CuPN$_2$ [I-42d, No. 122], Fe substitutional on Cu, 1 in 8 / r2SCAN+rVV10 / calculated maximum gap around the Fermi energy: 0.961 eV / calculated E$_{LUMO}$ − E$_{HOMO}$: 0.614 eV
Y$_4$SnSiS$_2$ [I-4m2, No. 119] / vdW-DF / average volume per atom: 26 Å3/atom